Simulation summary

| crystal | space group | system | method | remark | substitutional energy [eV] |
|---|---|---|---|---|---|
| hcp Au | P63/mmc | substitutional nickel atom, 1 out of 36 | MACE-MPA-0 (machine-learned potential) | - | 0.43 |
| fluorite-type BaF2 | - | strontium atom occupying a barium lattice site, 1 out of 8 | PBE | - | -0.02 |
| SnSi2C3 | Cm | phosphorus atom occupying a silicon lattice site (site 1 of 4), 1 out of 8 | MACE-MPA-0 (machine-learned potential) | - | 1.43 |
| Sn2Si4C5Ge | Pm | aluminum atom occupying a tin lattice site (4-fold site), 1 out of 4 | PBEsol | - | -1.12 |
| GeSi2 | P3m1 | gallium atom occupying a silicon lattice site (next to 3 Ge and 1 Si), 1 out of 16 | PET-OMat-S (machine-learned potential) | - | 0.33 |
| InAlPAs | R3m | Si substituting for In, 1 in 7 | LDA | - | 0.74 |
| Si4Ge3Sn | R3m | magnesium atom occupying a tin lattice site, 1 out of 4 | r2SCAN | doubtful: it includes the strain energy of another functional's geometry | 0.79 |
| NiPtCoFe | Pmmm | aluminum atom occupying a cobalt lattice site, 1 out of 8 | MACE-MPA-0 (machine-learned potential) | - | -1.31 |
| AlCuRuNi | F-43m | gallium atom occupying a nickel lattice site, 1 out of 8 | PET-OMat-S (machine-learned potential) | - | -0.67 |
| W4Se7Te | P3m1 | iodine atom occupying a selenium lattice site (site 2 of 7), 1 out of 28 | r2SCAN | doubtful: it includes the strain energy of another functional's geometry | 2.23 |
| Ta2AgSb3 | P-4m2 | mercury atom occupying a silver lattice site, 1 out of 4 | PBEsol | - | 0.07 |
| TiC | P63/mmc | phosphorus atom occupying a carbon lattice site, 1 out of 16 | PET-OMat-S (machine-learned potential) | - | 0.46 |
| cubic ReO3 | - | niobium atom occupying a rhenium lattice site, 1 out of 8 | r2SCAN+rVV10 | doubtful: it includes the strain energy of another functional's geometry | -3.63 |
| niggliite (SnPt) | - | gallium atom occupying a platinum lattice site, 1 out of 16 | SevenNet-0 (machine-learned potential) | - | 0.75 |
| PtHfSe4 | P-3m1 | bromine atom occupying a selenium lattice site (next to 3 Pt), 1 out of 16 | PBE | doubtful: it includes the strain energy of another functional's geometry | 0.66 |
| Ga4AsSb3 | R3m | silicon atom occupying an arsenic lattice site, 1 out of 4 | PBE | - | 0.96 |